crystal  system  method  peak restoring force on the TiO group [eV/Å]  height gain of the TiO at peak restoring force [Å]  ejection angle from the surface normal as the TiO clears the surface [°]  E_trans,∥(TiO) on clearing the surface [eV]  internal kinetic energy E_kin,int of TiO on clearing the surface [eV]  substrate kinetic energy as TiO escapes from the surface [eV]
initially bare TiN(100), then modified (N replaced by O: 1.4 per nm²)  recoil ejection of TiO from the surface, kick along the outward normal to the group TiO as a whole with ligands that it shared with its neighbours, which has 4 Ti-N and 4 O-Ti bonds to the surface and whose Ti lies 0.20 Å below the highest atom, 0.71 nm² cell at 0 K, one trajectory after a recoil of 11.17 eV  r2SCAN molecular dynamics  5.13  1.56  22  0.11  0.51  0.71